DFT results

Compound, Symmetry, Case, Functional, Remark, Result
cubic diamond (C), -, "Ni(C) center, charge +1, spin 1/2, about C2v symmetry, nucleus: Ni with 4 C at 1.75 to 1.78 Å, part of the defect and with the most spin", PBEsol on HSE06 geometries, not checked against measurements, quadrupole coupling eQVzz/h of ⁶¹Ni -59.5 MHz
cubic Y2O3, No. 206, "Ni(Y) center, charge -1, spin 1, on the Y site with 6 O at a mean 2.28 Å, about S6 symmetry, nucleus: Ni with 6 O at 2.24 Å, part of the defect and with the most spin", HSE06, not checked against measurements, quadrupole coupling eQVzz/h of ⁶¹Ni -6.96 MHz; field-gradient asymmetry η 0.00